Calculated properties

## Cl2FrLi (I-4m2, No. 119)
r2SCAN+rVV10 results
theoretical least direct gap: 5.76 eV

## K3Na2Se4I (R-3m)
r2SCAN+rVV10 results
volume: 32.3 Å³/atom

## Rb3FeO3 (C2/m)
r²SCAN results
net magnetic moment: 0.00 μB/atom

## Al2EuPt2 (P4/nmm, No. 129)
r²SCAN results
remark: the magnetic order is undecided
net magnetic moment: 0.00 μB/atom